## α-cristobalite SiO2(101) with 4.9 single silanols per nm², C atom (in C4H13N2Zr; bonded to 3 H and N; C-N 1.45 Å; one of 3 alike) of the adsorbed product of the step O-Zr(NMe2)3* → O-ZrH(NMe2)2* + MeN=CH2 (earlier: Zr(NMe2)4 binds at O-H and loses NMe2 as HNMe2), coverage 0.61 per nm²
r2SCAN ΔSCF on r2SCAN+rVV10 geometries results
remark: not checked against measurements; the product may have lower forms
core-level C 1s binding-energy shift (relative to C bonded to 3 H and N in gaseous Zr(NMe2)4): -0.10 eV
initial-state part of the C 1s shift (relative to C bonded to 3 H and N in gaseous Zr(NMe2)4): 0.33 eV
final-state (screening) part of the C 1s shift (relative to C bonded to 3 H and N in gaseous Zr(NMe2)4): -0.43 eV